Computed values

hydroxylated monoclinic HfO2(-111), with 2.3 terminal OH, 2.3 bridging OH and 2.3 H2O per nm², one impact of a neutral 50 eV Ar atom, incident along the normal, aimed at a point 0.1 Å from the highest Hf atom, on a line that passes 1.78 Å from O 1.0 Å below the top and 0.10 Å from Hf 2.1 Å below the top, slab at 0 K, depths below the host's highest atom, negative above it
functional: r2SCAN molecular dynamics
remark: the pseudopotentials make the closest collision's repulsion too high; the total energy wasn't well conserved; one trajectory, not a mean
gain in potential energy (at 26.8 fs): 15.06 eV
gain in potential energy (at 34.1 fs): 4.17 eV
gain in potential energy (at 40.6 fs): 5.26 eV
gain in potential energy (at 47 fs): 6.35 eV
gain in potential energy (at 53.4 fs): 8.65 eV
gain in potential energy (at 94.1 fs): 18.04 eV

AlN(0001) surface with NH2 on 75 % of the outermost Al atoms and NH3 on the remaining 25 %, recoil ejection of NH3 from the surface, 2.618 eV of recoil energy imparted along the outward normal to the entire NH3 moiety, attached via 1 N–Al bond with its N lying 0.61 Å beneath the topmost atom, 1.00 nm² simulation cell, 0 K, single run
functional: r2SCAN molecular dynamics
remark: may be off, as the trajectory didn't conserve energy well
gain in potential energy (at 154.3 fs): 2.30 eV

Si(111):H (one H per top Si atom) after exchange of 7.8 H per nm² for Cl, one impact of a neutral 50 eV Ar atom, incident along the surface normal, on a trajectory passing 1.72 Å from the Cl atom 2.1 Å above the top and 1.72 Å from the Si atom at the top, substrate at 0 K, depth measured down from the topmost host atom, negative above it
functional: r2SCAN molecular dynamics
remark: one trajectory, not a mean
gain in potential energy (at 0.8 fs): -0.02 eV
gain in potential energy (at 5 fs): 0.04 eV
gain in potential energy (at 9.2 fs): 0.61 eV
gain in potential energy (at 13.5 fs): 3.00 eV
gain in potential energy (at 17.9 fs): 7.16 eV
gain in potential energy (at 22.5 fs): 7.86 eV